Computed values

According to HSE06+D3(BJ), gadolinium indium chloride (GdInCl6) (space group C2/c, #15) has a net spin moment of 0.9 μ_B/atom.
At the OFR2 level, intermetallic Co2NiAg3 (space group P3m1, #156) (-1% biaxial strain in the (0001) plane) shows a net spin moment of 0.7 μ_B/atom.